DFT results

MgSn2Sb2 (Cmc21), (100) surface, 4.7 Å film | DFT (r2SCAN) | mean distance to the nearest neighbour 2.851 Å | distance between the film's outermost nuclei 2.484 Å | shortest distance between two atoms 2.773 Å
Au2I4RbTl (0 1 0) (I222, No. 23), t_film = 8.5 Å | hybrid DFT (HSE06) | ionization energy 6.25 eV
GaOTi3 (Cmcm, No. 63), Zr_Ti (site 2 of 2), site fraction 1/18 | DFT-PBEsol | density of states within about 0.4 eV of the Fermi level 0.664 states/eV per atom
GaLa4Sb (C2/c, No. 15), Vac_Ga^×, supercell size: 24 atoms, reference: pure elements | r2SCAN+D4 | formation energy 2.30 eV
Cd3SeTe2 (Cc), As substituting for Se, 1 in 6 | DFT (LDA) (remark: doubtful: it includes the strain energy of another functional's geometry) | substitution energy 1.73 eV
FeMn2Ni2 (C2/m, No. 12) | MACE-MPA-0 (machine-learned potential) | volume 11.2 Å³ per atom
S2Te4Zr3 (P3m1, No. 156), Nb_Zr (site 2 of 3), site fraction 1/12 | rev-vdW-DF2 (remark: doubtful) | density of states within about 0.4 eV of the Fermi level 0.355 states/eV per atom
Cl7Mo2O2Tl (P-1, No. 2), Tl_Mo^× (5-fold site), supercell size: 24 atoms, reference: pure elements | DFT (r2SCAN) (remark: doubtful: it includes the strain energy of another functional's geometry) | formation energy 5.65 eV